DFT results

According to PBEsol, N on S's site next to Ti on Mo's site in 2H-MoS2 [P63/mmc] (2H polytype, at the measured lattice, charge -1, Cs symmetry) has a bond length r(N–Ti) in the defect centre of 1.963 Å.